{"formula": "Al2 H2 N4 Ti1", "sg": "#166", "xc": "r2SCAN", "ΔHf [eV per atom]": -1.20}
{"formula": "Rb₃Mg₃CH₃Br₈", "sg": "#62", "xc": "HSE06", "calculated direct gap Eg^dir [eV]": 4.72, "calculated band gap with SOC [eV]": 4.71}